First-principles data

GaAlB2N4 [P3m1], at 2 GPa | revPBE+D3(BJ) | DOS within ~0.2 eV of EF 0.358 states/eV per atom
LiBiCr4O8 [I-4m2], +3.6% uniaxial strain along [100], other dimensions held | DFT (PBEsol) | magnetic moment 0.00 μB per atom
ordered Sn0.1Ge0.9 [Cm] | PET-OMAD-S (machine-learned potential) | frequency of the lowest Γ-point optical mode (negative values denote imaginary frequencies) 49.79 cm-1
AuScZn2 [Fm-3m] | PET-MAD-S 1.6 (machine-learned potential) | atomic volume 16.1 Å³/atom
CoAgAlAs [Pm], -0.75% biaxial strain in the (001) plane | PET-OMat-S (machine-learned potential) | atomic volume 15.6 Å³/atom
ordered In0.6Ga0.4P [I-4m2], under uniaxial strain of +2.4% in the [100] direction | PET-MAD-S 1.6 (machine-learned potential) | strain energy Es 4.213 meV/atom | axial stress under uniaxial loading (tensile positive) 2.386 GPa
InSe [Pnnm] | DFT (PBE) | isotropic shear modulus μ (Hill approximation) 13.81 GPa | polycrystalline Young's modulus (Hill) 32.81 GPa | Poisson's ratio (Voigt–Reuss–Hill average) 0.188 | longitudinal acoustic velocity (polycrystalline average) 2.536 km s⁻¹ | speed of sound (shear waves, polycrystal) 1.572 km s⁻¹
B2NP [R3m] | r2SCAN meta-GGA | frequency of the lowest Γ-point optical mode (negative values denote imaginary frequencies) 307.5 cm-1